Formula  Symmetry  Method  Result
tetragonal MnRhPdIn  I-4m2  r²SCAN  Fermi-level DOS projected onto Mn 3d orbitals (per eV per Mn atom) 0.085; Fermi-level DOS projected onto Rh 4d orbitals (per eV per Rh atom) 0.17; Fermi-level DOS projected onto Pd 4d orbitals (per eV per Pd atom) 0.074; Fermi-level DOS projected onto In 5s orbitals (per eV per In atom) 0.013; Fermi-level DOS projected onto In 5p orbitals (per eV per In atom) 0.21
ZrAgZnIn  Pmmm  r²SCAN  Fermi-level DOS projected onto Zr 4d orbitals (per eV per Zr atom) 1.69; Fermi-level DOS projected onto Ag 4d orbitals (per eV per Ag atom) 0.14; Fermi-level DOS projected onto Zn 3d orbitals (per eV per Zn atom) 0.013; Fermi-level DOS projected onto In 5s orbitals (per eV per In atom) 0.015; Fermi-level DOS projected onto In 5p orbitals (per eV per In atom) 0.34
trigonal VCrAlC  P-3m1  r²SCAN  Fermi-level DOS projected onto V 3d orbitals (per eV per V atom) 1.14; Fermi-level DOS projected onto Cr 3d orbitals (per eV per Cr atom) 1.16; Fermi-level DOS projected onto Al 3p orbitals (per eV per Al atom) 0.14; Fermi-level DOS projected onto C 2p orbitals (per eV per C atom) 0.095
tetragonal Mn2CoInN  P4/mmm  r²SCAN  Fermi-level DOS projected onto Mn 3d orbitals (per eV per Mn atom) 0.31; Fermi-level DOS projected onto Co 3d orbitals (per eV per Co atom) 0.52; Fermi-level DOS projected onto In 5s orbitals (per eV per In atom) 0.017; Fermi-level DOS projected onto In 5p orbitals (per eV per In atom) 0.15; Fermi-level DOS projected onto N 2p orbitals (per eV per N atom) 0.083
Hf2GaSi  P21/m  r²SCAN  Fermi-level DOS projected onto Hf 5d orbitals (per eV per Hf atom) 0.63; Fermi-level DOS projected onto Ga 4s orbitals (per eV per Ga atom) 0.006; Fermi-level DOS projected onto Ga 4p orbitals (per eV per Ga atom) 0.095; Fermi-level DOS projected onto Si 3p orbitals (per eV per Si atom) 0.066
hexagonal Ba2AgAuAs2  P-6m2  r2SCAN+rVV10  Fermi-level DOS projected onto Ba 5d orbitals (per eV per Ba atom) 0.005; Fermi-level DOS projected onto Ag 4d orbitals (per eV per Ag atom) 0.005; Fermi-level DOS projected onto Au 5d orbitals (per eV per Au atom) 0.011; Fermi-level DOS projected onto As 4s orbitals (per eV per As atom) 0.001; Fermi-level DOS projected onto As 4p orbitals (per eV per As atom) 0.031
monoclinic Hf2Zn2Ga  C2/m  r²SCAN  Fermi-level DOS projected onto Hf 5d orbitals (per eV per Hf atom) 0.72; Fermi-level DOS projected onto Zn 3d orbitals (per eV per Zn atom) 0.018; Fermi-level DOS projected onto Ga 4s orbitals (per eV per Ga atom) 0.011; Fermi-level DOS projected onto Ga 4p orbitals (per eV per Ga atom) 0.14
orthorhombic Cu2O  Imma  r²SCAN  Fermi-level DOS projected onto Cu 3d orbitals (per eV per Cu atom) 0.005; Fermi-level DOS projected onto O 2p orbitals (per eV per O atom) 0.003